DFT results

[r2SCAN] Sr2ZnSbO6 (Fm-3m): bulk modulus B = 126 GPa
[r2SCAN] MgNi3O6 (Cmmm): bulk modulus B = 222 GPa
[r2SCAN+rVV10] stibiocolumbite (NbSbO4): bulk modulus B = 84 GPa
[r2SCAN] Sn2GeRuS4 (Cmc21): bulk modulus B = 42 GPa
[r2SCAN] famatinite-type In0.25Ga0.75N: bulk modulus B = 180 GPa
[r2SCAN] MgGa6Al5Nb3O24 (Cm): bulk modulus B = 169 GPa
[r2SCAN+rVV10] BaGe2Te3Se2 (Fd-3m): bulk modulus B = 29 GPa
[r2SCAN] Y2InN3 (Immm): bulk modulus B = 170 GPa